First-principles data

According to HSE06, Li₆BiH₂I in No. 194 has a calculated min. direct gap of 2.04 eV. According to r2SCAN+rVV10, Rb₄TiTe₄ in No. 121 has a volume of 54.0 Å3/atom. According to r2SCAN+rVV10, TiS₂I₂ in No. 12 has a net magnetic moment μ of 0.00 μB/atom. At the r²SCAN level, NaMgMnH₆ in No. 216 shows a theoretical density of 2.32 g/cm^3 and a cohesive energy of 2.34 eV per atom. According to r²SCAN, KNaFeO(PO4) in Pbcn has a net magnetic moment μ of 0.00 μB/atom. At the PBE level, Li₂Cu₂HfS₄ in No. 111 shows a ΔHf of -1.00 eV per atom. According to r²SCAN, YOsIrB2 in Fdd2 has a volume of 14.6 Å3/atom. According to PBEsol+DMFT at 600 K with a fixed double counting, Sr₃YV₂O₈ in No. 99 (double counting: fixed, kelvin: 600) has a proportion of states on the magnetic ions at the poorer edge of the DMFT band gap, defined as 0 if the gap is absent or set by a broad band of 0.0 %. According to r²SCAN, RbMnO₂ in No. 190 has a ΔHf of -1.83 eV per atom. According to r2SCAN+U, NiTeO3·H2O in P21 has a ΔHf of -1.16 eV per atom. According to PBE, GaMo4Te4Se4 in F-43m has a net magnetic moment μ of 0.08 μB/atom. At the r2SCAN+D4 level, ScNbSe₂I₅ in No. 22 shows a theoretical density of 4.82 g/cm^3 and an energy relative to competing phases of 30 meV atom⁻¹.